PBE+U predicts that Eu2Cu2RuP4 (space group Ibam, orthorhombic) has a net magnetic moment of 0.00 μB/atom.

AM05 gives MnB2 (space group P6/mmm, hexagonal) (+2.25% biaxial strain in the (0001) plane) a net magnetic moment of 0.00 μB/atom. In experiments on unstrained MnB2 (AlB2 type, P6/mmm), the saturation moment per atom is 0.0833 μB (bulk magnetic measurements).